Computed values

[GGA-PBEsol] K2Li4PSb [Pmm2]: bulk modulus = 20 GPa
[HSE] AlB4Sb5 [R3m]: volume = 19.9 Å³ per atom
[LDA (VWN)] ScZrRuPt [#216]: calculated band gap = 0.00 eV
[SevenNet-0 (machine-learned potential)] CsNaZnS2 [#15]: formation energy = -1.04 eV per atom
[LDA] Hf3Zr3AuSn [#146] (remark: doubtful: it includes the strain energy of another functional's geometry): formation energy = -0.37 eV per atom
[PET-OMAD-S (machine-learned potential)] Ca2MgCd3Sb4 [#8]: transverse speed of sound in a polycrystal = 1.978 km/s, elastic Debye temperature = 216.8 K
[GGA-PBEsol] Sc4AsSb3 [Cmmm] (remark: without LO-TO splitting): highest zone-center phonon frequency = 263 cm⁻¹
[r²SCAN] Na2In4I3Cl3 [#5]: calculated band gap = 1.76 eV
[rVV10] W3SSe5 [#156], on the lattice of Zr3SSe5: lowest optical phonon at the zone centre (negative if imaginary) = 12.79 cm⁻¹
[HSE] Mg2Cd2HgTe5 [#160], at 1.5 GPa: change in volume = -3.521 %
[r²SCAN] Rb2KAlF6 [#164]: lowest optical phonon at the zone centre (negative if imaginary) = 40.64 cm⁻¹
[LDA] Co2RhAl [P4/mmm]: net magnetic moment = 0.74 μB per atom